Simulation summary

ordered Al0.5Ga0.5N (P3m1, no. 156) / ωB97X (remark: doubtful: it includes the strain energy of another functional's geometry) / energy relative to the P-3m1 ordering 1.874 meV atom⁻¹
Pd2AuCuSn4 (P-31m, no. 162) / DFT-HSE06 (remark: doubtful: it includes the strain energy of another functional's geometry) / energy relative to the P-3m1 ordering 8.632 meV atom⁻¹